Simulation summary

According to r2SCAN+rVV10, the removal of one surface atom as GeCl(g) on initially bare Ge(100), with buckled dimers (p(2×2)), after adsorbing 0.8 HCl per nm² (1.28 nm² cell) (remark: not checked against measurements; an upper bound) has a ΔE_removal at the most favorable site found, with any ligands drawn from the surface of 4.67 eV.
According to DFT (LDA), B-substituted wurtzite GaN (16.7% cation-site substitution) (Ga40B8N48 SQS (one configuration), (0001) film strained biaxially by -3%, homogeneous +P to -P or reverse switching through the layered hexagonal structure) (remark: the same calculation in r2SCAN+rVV10 missed its lab check; real films switch at far lower fields) has a forward intrinsic coercive field (maximum-slope estimate from the switching path) of 54.6 MV/cm and an ideal coercive field from the steepest point of the switching energy profile, backward of 52.0 MV/cm.
At the RPBE//rev-vdW-DF2 level, H2* + F* → HF* + H* on Mo(110) predosed to 7.1 F per nm² (1.12 nm² surface supercell) (remark: the layer rearranges into a higher form than its reference, and a lower one may exist) shows an E_act vs. separately adsorbed reactants of 0.72 eV.
According to scalar-relativistic CCSD(T), a neutral Pd atom interacting with a second neutral Pd atom in vacuum (lowest electronic state found, classical scattering, repulsive part of the potential, vs. center-of-mass energy) (remark: not checked against measurements) has a momentum-transfer cross section at 100 eV of 4.92 Å², a momentum-transfer cross section at 300 eV of 3.17 Å², a momentum-transfer cross section at 1000 eV of 1.83 Å² and a momentum-transfer cross section at 3000 eV of 1.02 Å².